Computed values

According to DFT-PBEsol, KTiZrSnO6 in Cm (remark: doubtful: the average over energy may be far from the value at the Fermi level itself, and can even change the other way) has an electronic DOS in a window of about ±0.4 eV centered on the Fermi energy of 0.247 states/eV per atom.
According to HSEsol, the cuprite-type Ag2O (111) surface (10.9 Å thick) has a valence band maximum below the vacuum level of 5.81 eV.
According to WC, the Na2SO4-V (010) surface (7.1 Å thick) (remark: doubtful: it includes the strain energy of another functional's geometry) has a surface energy of 0.55 J/m2.
According to DFT-PBEsol, BaSi in Cmcm has an electronic DOS in a window of about ±0.2 eV centered on the Fermi energy of 0.338 states/eV per atom.
According to DFT (r2SCAN), a neutral B vacancy (site 3 of 4) in B12AsP in R3m (56-atom cell) has an avg. 1NN radial relaxation around the defect (+ outward, − inward) of 0.038 Å and a maximum host-atom displacement Δr_max of 0.300 Å.
At the PBEsol+D3 level, the Ga2AlPAs2 (010) surface in Imm2 (11.9 Å thick) shows a valence band maximum below the vacuum level of 5.16 eV.
At the DFT (LDA) level, a neutral S monovacancy (v_S) (next to 3 V) in MoVS4 in P-6m2 (24-atom supercell, referenced to the pure elements) (remark: doubtful: it includes the strain energy of another functional's geometry) shows a ΔE_f of 2.08 eV.
According to DFT-PBEsol, a Pd substitutional on Pt (Pd_Pt) in RuPt in P4/mmm (25% Pd doping, -1.6% biaxial strain in the (001) plane) has a lattice constant a of 2.656 Å.
According to PET-OMat-S (machine-learned potential), neutral C on the Si site (C_Si) in ordered Sn0.2Si0.8C in I-4 (40-atom supercell, referenced to the pure elements) has a ΔE_f of 3.69 eV.
According to DFT-PBE, a neutral Ge vacancy (4-fold site) in Ge3Si3N8 in R-3m (28-atom cell) has a total magnetization of the cell of 0.000 μ_B.
At the DFT-PBE level, La4S5O in Cm shows a shortest nearest-neighbor distance of 2.228 Å.
According to DFT (r2SCAN), a neutral P monovacancy (V_P) in KNiPS4 in P42/mnm (supercell size: 28 atoms) has an avg. 1NN radial relaxation around the defect (+ outward, − inward) of -0.322 Å and a maximum host-atom displacement Δr_max of 1.618 Å.
According to DFT-PBEsol, CuRh2S4 in I41/amd has a lattice constant a of 6.875 Å and a unit-cell edge length c of 9.722 Å.
At the PBEsol+D3 level, a freestanding sheet of CuSbPCl in P3m1 (4-layer-thick film) (remark: doubtful) shows a WF of 6.31 eV.
According to MACE-MPA-0 (machine-learned potential), the (11-20) surface of HgGaAlO4 in R3m (4.7 Å film) has a surface energy of 0.09 J/m2.
According to DFT-PBEsol, Ga2BiSb in P4mm has a calculated band gap of 0.00 eV.
At the DFT-PBE level, VMoCo2Si2 in P-4m2 (remark: doubtful) shows an electronic DOS in a window of about ±0.4 eV centered on the Fermi energy of 0.731 states/eV per atom and a spin polarisation near the Fermi level of 7.60 %.
At the DFT-PBE level, an Y substitutional on Zr (Y_Zr) (site 1 of 2) in ordered Hf0.25Zr0.75O2 in I-42m (1/6 substitution) shows a total magnetization of the cell of 0.943 μ_B and a largest local magnetic moment (spin contribution) of 0.108 μ_B.
According to r2SCAN+rVV10, an O substitutional on B (O_B) (site 3 of 3) in hP12-WB2 (12.5% O doping) has an electronic DOS in a window of about ±0.4 eV centered on the Fermi energy of 0.318 states/eV per atom.
At the DFT-PBEsol level, neutral Mn on the Co site (Mn_Co) in quaternary Heusler MnFeCoSi (32-atom supercell, referenced to the pure elements) (remark: doubtful: it includes the strain energy of another functional's geometry) shows a ΔE_f of 0.09 eV.
According to DFT-PBEsol, an In substitutional on Sc (In_Sc) in thortveitite (Sc2Si2O7) (1/6 substitution) (remark: doubtful: it includes the strain energy of another functional's geometry) has a ΔE_sub of 5.31 eV.
According to DFT-PBEsol, the ordered GeS0.5Te0.5 (010) surface in Cm (4.0 Å thick) (remark: doubtful: it includes the strain energy of another functional's geometry) has a surface energy of 0.28 J/m2.
According to DFT (r2SCAN), the (001) surface of Ta2TiC3 in Immm (14.1 Å film) has a calculated band gap of 0.00 eV.
At the DFT-PBE level, the PtNiSi2 (100) surface in Pmn21 (3.5 Å thick) shows an average nearest-neighbour interatomic distance of 2.252 Å, a height difference between the highest and lowest nuclei in the film of 1.780 Å and a shortest nearest-neighbor distance of 2.205 Å.